compound & space group & case & method & average nearest-neighbor outward relaxation at the defect site [angstrom] & largest displacement magnitude among host-lattice atoms [angstrom] \\
\hline
hexagonal CoRh & No. 187 & neutral rhodium antisite on the cobalt site (Rh$_{Co}$), under +2% of biaxial strain in the (0001) plane, 36-atom cell & PBEsol & 0.029 & 0.031 \\
monoclinic Cd$_2$PdPt & No. 12 & neutral cadmium antisite on the platinum site (Cd$_{Pt}$), 36-atom cell & PBE & 0.025 & 0.118 \\